With DFT-r2SCAN, we obtain for Be₂Ga₂SnO₇ (space group Cmc2₁) a density of 4.78 g/cm³, an energy above competing phases of 106 meV/atom and a cohesive energy of 5.26 eV/atom.
With DFT-r2SCAN, we obtain for Zr10Rh9CuSn2Bi8 (space group P-4) a volume of 21.7 Å³/atom.
With r²SCAN+rVV10, from the Fermi surface, we obtain for Ba₄Bi₂Cd₂O₁₀(O₂) (space group Amm2) a mean plasma frequency of 0.91 eV.
With anisotropic Eliashberg theory in r²SCAN, we obtain for ordered Zr₂Mo₂Ge₀.₅Si₀.₅C₃ (space group P6̄m2) a superconducting temperature by anisotropic Eliashberg theory in r2SCAN of 23.6 K.